Ni6In2SnSb (Pmm2), neutral Ni vacancy (next to 2 In, 6 Ni, 2 Sb and 1 Sn), 30-atom cell, from the pure elements by DFT (r2SCAN) -> formation energy -0.45 eV
LaAu4Ga3 (P4/mmm), neutral Au interstitial, 32-atom cell, from the pure elements by DFT (r2SCAN) -> formation energy 0.21 eV
MgZn7O8 (C2), neutral O vacancy (site 1 of 4), 32-atom cell, from the pure elements by hybrid DFT (HSE06) (remark: doubtful: it includes the strain energy of another functional's geometry) -> formation energy 3.96 eV
rhombohedral zinc(II) oxide (R3m), Vac_O× (site 1 of 3), 24-atom cell, O-rich by hybrid DFT (HSE06) (remark: doubtful: it includes the strain energy of another functional's geometry) -> formation energy 4.05 eV
orthorhombic BaAg₂AlSe₄ (I222), Vac_Al×, 32-atom cell, from the pure elements by SevenNet-l3i5 (machine-learned potential) -> formation energy 3.81 eV
In2Ga3N5 (Imm2), neutral Ga-on-In antisite, 30-atom cell, from the pure elements by PET-OMat-S (machine-learned potential) -> formation energy -1.03 eV
MgSc4Ir2Cu (R-3m), neutral Ir-on-Sc antisite (next to 1 Cu, 4 Ir, 3 Mg and 6 Sc), 32-atom cell, from the pure elements by PET-OMAD-S (machine-learned potential) -> formation energy 0.66 eV
monoclinic In₃Al₅P₆Sb₂ (Cm), Vac_In× (site 1 of 3), 48-atom cell, from the pure elements by DFT-PBEsol -> formation energy 2.86 eV